DFT results

* Ba2AsF7 (C2/c, No. 15): r2SCAN (remark: without LO-TO splitting) top zone-centre optical mode 570 cm⁻¹
* Rh2TeO6 (P42/mnm): r2SCAN (remark: has imaginary modes; without LO-TO splitting) top zone-centre optical mode 771 cm⁻¹
* indium gallium sulfide (In5GaS6) (P2_1/m, No. 11): r2SCAN (remark: has imaginary modes; without LO-TO splitting) top zone-centre optical mode 342 cm⁻¹
* HfSnTe4 (Cmc21): r2SCAN+rVV10 (remark: without LO-TO splitting) top zone-centre optical mode 207 cm⁻¹